Computed values

UCa3O6 (P21/c, No. 14) / r2SCAN / distance to the next valence band 0.02 eV
Cs4CaSn3Cl12 (Im-3m) / r2SCAN+rVV10 / distance to the next valence band 1.64 eV
Sn2TlSbO8 (Cmmm, No. 65) / r2SCAN / distance to the next valence band 0.23 eV
Cs2Pb2Ti2O7 (P-3m1) / r2SCAN / distance to the next valence band 0.17 eV
PtCdBa3O6 (R-3c, No. 167) / r2SCAN / distance to the next valence band 0.00 eV
Sn2OBr2 (C2/m, No. 12) / r2SCAN+rVV10 / distance to the next valence band 0.29 eV
C9H9N3O2 (P-1, No. 2) / r2SCAN+rVV10 / distance to the next valence band 0.19 eV
Nd2(HPO3)3·H2O (P21/c) / r2SCAN / distance to the next valence band 0.00 eV